We ran DD-r2SCAN on an Ir atom occupying a Hf lattice site in monoclinic HfO2 [P2_1/c, #14] (total magnetic moment 0 μB for q = -1 and 1 μB for q = -2) (remark: a lower electronic state was found; one charge is never the lowest (negative U); one vibration describes it poorly; such values missed their lab check) and found that its Huang Rhys factor (charge -1, from the geometry of charge -2) is 120, its effective phonon energy (charge -1, along the -1/-2 configuration coordinate) is 26 meV, its Huang Rhys factor (charge -2, from the geometry of charge -1) is 91 and its effective phonon energy (charge -2, along the -1/-2 configuration coordinate) is 16 meV.
We ran DD-r2SCAN on S on Ge's site in diamond-cubic Ge [Fd-3m] (net spin 1 μB at charge +1 and 0 μB at charge 0) (remark: it has rearranged away from the named sites; one vibration describes it poorly; from an extrapolated curve; such values missed their lab check) and found that its Huang Rhys factor (charge +1, from the geometry of charge 0) is 37.
We ran HISS on the Pt interstitial in alpha-quartz SiO2 [P3_221, #154] (total magnetic moment 0 μB for q = 0 and 1 μB for q = -1) (remark: one charge is never the lowest (negative U); one vibration describes it poorly; from an extrapolated curve; such values missed their lab check) and found that its Huang Rhys factor (charge -1, from the geometry of charge 0) is 170.
We ran DFT-HSE06 on a Pb atom occupying a Si lattice site in β-Si3N4 (total magnetic moment 1 μB for q = -1 and 0 μB for q = -2) (remark: one charge is never the lowest (negative U); it has rearranged away from the named sites; one vibration describes it poorly; such values missed their lab check) and found that its Huang Rhys factor (charge -1, from the geometry of charge -2) is 45, its effective phonon energy (charge -1, along the -1/-2 configuration coordinate) is 20 meV, its Huang Rhys factor (charge -2, from the geometry of charge -1) is 180 and its effective phonon energy (charge -2, along the -1/-2 configuration coordinate) is 15 meV.
We ran DFT-HSE06 on the Rh interstitial in wurtzite GaN [P6_3mc, #186] (total magnetic moment 2 μB for q = +1 and 1 μB for q = 0) (remark: one vibration describes it poorly; such values missed their lab check) and found that its Huang Rhys factor (charge +1, from the geometry of charge 0) is 33, its effective phonon energy (charge +1, along the +1/0 configuration coordinate) is 22 meV, its Huang Rhys factor (charge 0, from the geometry of charge +1) is 87, its effective phonon energy (charge 0, along the +1/0 configuration coordinate) is 19 meV and its emission width at 0 K (hole capture at charge 0) is 0.30 eV.
We ran DD-r2SCAN on a Mg atom occupying a Hf lattice site in ordered Hf0.5Zr0.5O2 [Pc, #7] (total magnetic moment 0 μB for q = 0 and 1 μB for q = -1) (remark: the same atoms are lower as another defect; one charge is never the lowest (negative U); one vibration describes it poorly; from an extrapolated curve; such values missed their lab check) and found that its Huang Rhys factor (charge 0, from the geometry of charge -1) is 38 and its Huang Rhys factor (charge -1, from the geometry of charge 0) is 120.
We ran DFT-HSE06 on the Sn-vacancy pair (Sn_In–v_O) in InGaZnO4 [P2/m, #10] (cation-ordered cell, In site with 6 O neighbours (mean In–O 2.19 Å), O site with 1 Ga + 3 In neighbours (mean 2.15 Å), total moment 0 μB at q = +3 and 1 μB at q = +2, metastable configuration at q = +2) (remark: one charge is never the lowest (negative U); the pair isn't bound at some charges; one vibration describes it poorly; from an extrapolated curve; such values missed their lab check) and found that its Huang Rhys factor (charge +2, from the geometry of charge +3) is 42.
We ran DD-r2SCAN on an Os atom occupying a Zr lattice site in monoclinic ZrO2 (total magnetization (μB): 0 for q = -2, 1 for q = -3, metastable minimum for q = -2) (remark: a lower electronic state was found; one charge is never the lowest (negative U); one vibration describes it poorly; from an extrapolated curve; such values missed their lab check) and found that its Huang Rhys factor (charge -3, from the geometry of charge -2) is 140.